First-principles data

[ωB97X-D3(BJ)] the transition state of the gas-phase protolysis Ga(CH3)(NH2)2 + NH3 → Ga(NH2)3 + CH4, singlet path: H-C distance (forming bond) = 1.43 Å, H-C Mayer bond order (forming bond) = 0.46
[ωB97X-D3(BJ)] product complex of the gas-phase protolysis Rh(MeCp)(chd) + CH3CH2OH → Rh(CH3CH2O)(chd) + MeCpH, singlet; MeCpH: 1-methylcyclopentadiene, chd: 1,3-cyclohexadiene: H-C distance (bond that the reaction forms) = 1.10 Å, H-C Mayer bond order (bond that the reaction forms) = 0.92
[ωB97X-D3(BJ)] product complex of the gas-phase protolysis RhCp(CO)2 + PH3 → Rh(PH2)(CO)2 + CpH, singlet state: H-C distance (bond that the reaction forms) = 1.10 Å, H-C Mayer bond order (bond that the reaction forms) = 0.95
[ωB97X-D3(BJ)] intermediate of the gas-phase protolysis WH2Cp2 + PH3 → WH2(PH2)Cp + CpH, 2S+1 = 1, sole reacting bonds present: W–C (reactant side), W–P (product side): H-C distance (bond that the reaction forms) = 2.47 Å, H-C Mayer bond order (bond that the reaction forms) = 0.10
[ωB97X-D3(BJ)] TS of the protolysis AlH(CH3)F(g) + HF(g) → AlHF2(g) + CH4(g), reaction path with 2S+1 = 1: H-C distance (forming bond) = 1.62 Å, H-C Mayer bond order (forming bond) = 0.26